compound, case, method, remark, result
Zn-Ti co-doped wurtzite AlN with 12.5% Zn and 12.5% Ti on the cation sites, "fully relaxed, single Al36Zn6Ti6N48 SQS, single domain", r2SCAN+rVV10, not checked against measurements, "piezoelectric coefficient e33 1.75 C/m2; piezoelectric coefficient e31 -0.59 C/m2; piezoelectric coefficient e15 -0.25 C/m2; thin-film piezoelectric stress constant e31,f (clamped) -1.29 C/m2"
reaction of H2SO4 with Si(OH)2F–OSiH3 (model compound for SiO2) that cleaves the Si–O linkage in aqueous solution, "associative reaction path, 1 M etchant as a preformed complex, 3 added explicit waters", ωB97M-V/SMD//B3LYP-D4, this method missed its lab check; the change with temperature is unreliable, Δ‡G at 80 °C (greatest increase from the reactants or any preceding local minimum) 83.2 kJ/mol; log10(k_Eyring/s⁻¹) per bond at 80 °C with 1 mol/L pre-associated etchant 0.6; Δ‡G at 160 °C (greatest increase from the reactants or any preceding local minimum) 100.6 kJ/mol; log10(k_Eyring/s⁻¹) per bond at 160 °C with 1 mol/L pre-associated etchant 0.8